Simulation summary

Q: What does HSE06 give for Sm2Th2UO10 (space group R-3m) (remark: 4f levels left out)?
A: The calculated band gap is 2.94 eV.

Q: What does r²SCAN+U give for NiTc₂O₈ (space group P2₁3) (remark: the magnetic order is undecided)?
A: The largest atomic moment is 1.71 μB, the magnetisation is 0.00 T and the lead of parallel spins over the best other order is -4 meV per magnetic atom.

Q: What does r2SCAN give for V_O (q = 0) in Zn₂As₂O₇ (space group Fdd2) (O-rich)?
A: The defect formation energy is 2.08 eV.

Q: What does r2SCAN give for the LiNiSn(210) surface (space group F4̄3m) (no spin)?
A: The surface energy is 0.62 J/m².

Task: estimate the r2SCAN result for Mn₂Cu (space group C2/m).
Answer: energy of formation 0.05 eV per atom

Q: What does r²SCAN+rVV10 give for RbAsS₆ (space group Pmn2₁)?
A: The calculated least direct gap is 2.21 eV.

Task: estimate the G₀W₀@r²SCAN result for CaAl₂ThO₆ (space group P2₁/m).
Answer: calculated excess of the least direct gap over the band gap by G0W0, before the exciton 0.09 eV

Q: What does r²SCAN+rVV10 give for SrFe₂OS₂ (space group Pmmn)?
A: The electrons' distance to the next band at their edge is 0.00 eV, the holes' least distance to the next band, among the states near their edge is 0.00 eV, the hole mass in the lightest direction is 3.99 mₑ, the hole mass in the heaviest direction is 16.97 mₑ, the distance from the holes' edge to the other spin's is 0.00 eV and the holes' distance to the next band at their edge is 0.00 eV.

Q: What does r2SCAN give for Fe₂Co₃Al (space group P3̄m1)?
A: The volume is 11.4 Å³ per atom.

Task: estimate the r²SCANh result for Lu₄Ta₁₂O₃₅S (space group P1).
Answer: calculated band gap 3.24 eV

Task: estimate the r2SCAN result for CsThIr₄Ge₄ (space group P4/mmm).
Answer: density 10.89 g/cm³, energy above competing phases 83 meV/atom, cohesive energy 5.59 eV/atom and states at Fermi level 0.69 per eV per atom

Q: What does r²SCANh give for Ba₄AsTe₂Br (space group I4/mmm)?
A: The volume is 41.7 Å³ per atom.

Q: What does r²SCAN+rVV10 give for NaTa₃N₄ (space group P3̄m1)?
A: The shear modulus is 123 GPa and the Young's modulus is 309 GPa.

Q: What does r2SCAN give for the Zr₃Ni₂Si₃(201) surface (space group Pnma) (no spin)?
A: The work function is 3.25 eV.

Task: estimate the r2SCAN result for the Ac₃O₄(21̄1̄2) surface (space group P3̄1m).
Answer: surface energy 0.62 J/m²

Q: What does r²SCANh give for Sr₂₃AgW₇ReO₄₈ (space group P1̄)?
A: The energy of formation is -2.87 eV per atom.

Q: What does HSE06 give for Mn4VN5 (space group I-4)?
A: The calculated band gap is 0.38 eV.

Task: estimate the r2SCAN result for CaBi₄Si₃O₁₃ (space group P6₃).
Answer: density 6.82 g/cm³, energy above competing phases 9 meV/atom and cohesive energy 5.25 eV/atom

Q: What does r2SCAN give for Ba₅In₃HfTa₃O₁₈ (space group P1̄)?
A: The shear modulus is 89 GPa and the Young's modulus is 227 GPa.

Task: estimate the HSE06, as a correction to r²SCAN+rVV10 result for the Rb₂K₄Mg₃Si₃Te₆Se₆(110) surface (space group P4̄2₁m).
Answer: ionisation energy by HSE06 4.03 eV and electron affinity by HSE06 1.79 eV

Task: estimate the r2SCAN result for LaOsIrB₂ (space group Fdd2).
Answer: calculated band gap 0.00 eV

Task: estimate the r²SCAN+U result for the Cu₃Ga₂W₂O₁₂(210) surface (space group Pn3̄) (remark: may be polar).
Answer: surface energy 1.45 J/m²

Task: estimate the r2SCAN result for Mg₅RhPd₅Pb (space group P4/nmm).
Answer: energy of formation -0.58 eV per atom

Q: What does r2SCAN give for CuZn2InO4 (space group P-3m1)?
A: The bulk modulus is 146 GPa.